{"formula": "BaB2Se4", "sg": "Cccm", "xc": "r²SCAN+rVV10", "average Bader charge of Ba [e]": 1.49, "average Bader charge of B [e]": 0.85, "average Bader charge of Se [e]": -0.80}
{"formula": "Mn4Co3Ni", "sg": "I4/mmm", "xc": "DFT (r2SCAN)", "plasma energy [eV]": 4.06, "√⟨v_F²⟩ [×10⁵ m/s]": 2.93, "ρλ [×10⁻¹⁶ Ω m²]": 10.4, "lowest plasma frequency ωp [eV]": 3.92, "ωp,max [eV]": 4.13, "product of bulk resistivity and mean free path (ρ0λ) along the optimal axis [×10⁻¹⁶ Ω m²]": 10.1}